{"compound": "V2Ga5", "space_group": "P4/mbm", "system": "(001) surface", "method": "r²SCAN+rVV10", "E_vac − E_F [eV]": 3.7}
{"compound": "SrLaWReN₆", "space_group": "R3, #146", "method": "r2SCAN", "ρ [g/cm³]": 8.72, "formation energy with respect to competing phases [meV/atom]": 78}
{"compound": "Li2CuSc2Hf6Te8Se8", "space_group": "P3m1", "system": "no spin", "method": "r²SCAN+rVV10", "ρ [g/cm³]": 6.73, "crystal binding energy relative to isolated atoms [eV atom⁻¹]": 4.88, "electronic density of states at the Fermi level N(E_F) [per eV per atom]": 0.29}
{"compound": "(121) LaB₂C surface", "space_group": "Pbam, #55", "method": "r2SCAN", "E_vac − E_F [eV]": 2.5}
{"compound": "InSb₂Se", "space_group": "P1̄, #2", "method": "r²SCAN+rVV10", "ρ [g/cm³]": 5.53, "formation energy with respect to competing phases [meV/atom]": 71, "crystal binding energy relative to isolated atoms [eV atom⁻¹]": 2.97}
{"compound": "CaLu2O4", "space_group": "P4122", "method": "r2SCAN", "calculated E_g [eV]": 4.5}
{"compound": "La2SnO2Cl", "space_group": "P4/nmm", "method": "r²SCAN+rVV10", "shear modulus of elasticity [GPa]": 34, "elastic modulus [GPa]": 89}
{"compound": "CrNb₄V₂SiO₂₀", "space_group": "P2, #3", "method": "r2SCAN", "volume [A^3/atom]": 13}
{"compound": "dhcp aluminium", "space_group": "P6₃/mmc, #194", "method": "r2SCAN", "formation energy from the elements [eV atom⁻¹]": 0.0}
{"compound": "Ir₂TiAl", "space_group": "I4/mmm, #139", "method": "r2SCAN", "remark": "the magnetic order is undecided", "maximum on-site magnetic moment [Bohr magnetons]": 0.31, "μ_0M [T]": 0.16, "absolute value of the spin polarization at E_F [%]": 0.00, "ferromagnetic stabilization energy relative to the lowest competing magnetic order [meV per magnetic atom]": 4}
{"compound": "TaFeSi2", "space_group": "Pbam", "system": "(100) surface", "method": "r2SCAN", "surface energy σ [J m⁻²]": 2.3}
{"compound": "Ta₄Co₃Au₂", "space_group": "I4/mmm, #139", "method": "r2SCAN", "ρ [g/cm³]": 15.41, "formation energy with respect to competing phases [meV/atom]": 33, "crystal binding energy relative to isolated atoms [eV atom⁻¹]": 6.01, "electronic density of states at the Fermi level N(E_F) [per eV per atom]": 0.42}